1. Si, substitutional In dopant, charge 0, spin 1/2, about Cs symmetry, nucleus: Si with 3 Si at 2.33 Å and 1 In at 2.60 Å, with the most spin: DFT-HSE06 (remark: the cell is far too small for this state) net spin on the atom (in its Voronoi cell) 0.158 electrons, net s spin on the atom (in its PAW sphere) 0.004 electrons, net p spin on the atom (in its PAW sphere) 0.064 electrons, net d spin on the atom (in its PAW sphere) 0.002 electrons
2. beta-Si3N4 (P63/m), Mn on Si's site, charge +1, spin 1, about Cs symmetry, nucleus: Si with 4 N at 1.72 to 1.78 Å, 3.02 Å from the atom with the most spin: PBEsol on HSE06 geometries net spin on the atom (in its Voronoi cell) 0.007 electrons
3. baddeleyite-type HfO2, La-for-Hf substitution, charge +1, spin 1, about C1 symmetry, nucleus: Hf with 7 O at 2.02 to 2.45 Å, 2.05 Å from the atom with the most spin: DFT-HSE06 (remark: a lower, rearranged state exists) net spin on the atom (in its Voronoi cell) -0.014 electrons, net s spin on the atom (in its PAW sphere) -0.001 electrons, net p spin on the atom (in its PAW sphere) -0.001 electrons, net d spin on the atom (in its PAW sphere) -0.013 electrons
4. cassiterite (SnO2), Ga-for-Sn substitution, charge +1, spin 1, about C2v symmetry, nucleus: Sn with 6 O at 2.05 to 2.09 Å, 3.57 Å from the atom with the most spin, mean of 4 alike: DD-PBE0 on HSE06 geometries net spin on the atom (in its Voronoi cell) -0.001 electrons
5. gallium arsenide (GaAs), vacancy–H defect pair (V_As–H_i), charge +1, spin 1/2, about Cs symmetry, nucleus: Ga with 4 As at 2.45 to 2.46 Å, 4.08 Å from the atom with the most spin: PBEsol on HSE06 geometries (remark: this charge is never the stable one) net spin on the atom (in its Voronoi cell) 0.024 electrons
6. quartz (SiO2) (P3_221), C–C defect pair (C_O–C_O), charge +1, spin 1/2, about C1 symmetry, nucleus: C with 1 C at 1.30 Å and 2 Si at 1.82 to 1.88 Å, part of the defect, 1.3 Å from the atom with the most spin: r2SCAN on HSE06 geometries (remark: this charge is never the stable one) net spin on the atom (in its Voronoi cell) 0.214 electrons
7. 4H-SiC (P6_3mc), B–B defect pair (B_C–B_C), 4H polytype, charge -1, spin 1/2, on the quasi-cubic site of C and the quasi-cubic site of C, about Cs symmetry, nucleus: Si with 2 C at 1.87 to 1.88 Å and 2 B at 1.96 Å, 1.96 Å from the atom with the most spin: DD-PBE0 on HSE06 geometries net spin on the atom (in its Voronoi cell) 0.101 electrons
8. indium phosphide (InP), vacancy–vacancy defect pair (V_In–V_P), charge -1, spin 1/2, about C3v symmetry, nucleus: In with 4 P at 2.56 to 2.58 Å, 4.01 Å from the atom with the most spin, mean of 6 alike: PBEsol on HSE06 geometries (remark: this charge is never the stable one) net spin on the atom (in its Voronoi cell) 0.006 electrons
9. monoclinic Ga2O3, Cu-for-Ga substitution, charge -1, spin 1/2, on the Ga site with 6 O at a mean 2.00 Å, about C1 symmetry, nucleus: O with 2 Ga at 1.80 to 1.89 Å and 1 Cu at 2.05 Å, 2.05 Å from the atom with the most spin: r2SCAN on HSE06 geometries net spin on the atom (in its Voronoi cell) 0.038 electrons
10. zinc-blende GaP (F-43m), vacancy of Ga next to a vacancy of P, charge +2, spin 1, about Cs symmetry, nucleus: Ga with 4 P at 2.35 to 2.37 Å, 2.35 Å from the atom with the most spin: DFT-HSE06 net spin on the atom (in its Voronoi cell) 0.006 electrons, net s spin on the atom (in its PAW sphere) -0.003 electrons, net p spin on the atom (in its PAW sphere) -0.003 electrons, net d spin on the atom (in its PAW sphere) 0.008 electrons
11. zinc-blende Si0.5Ge0.5, Ge interstitial, an ordered alloy, charge +1, spin 1/2, about Cs symmetry, nucleus: Ge with 4 Si at 2.40 to 2.43 Å, 3.18 Å from the atom with the most spin, mean of 2 alike: PBEsol on HSE06 geometries (remark: this charge is never the stable one) net spin on the atom (in its Voronoi cell) 0.018 electrons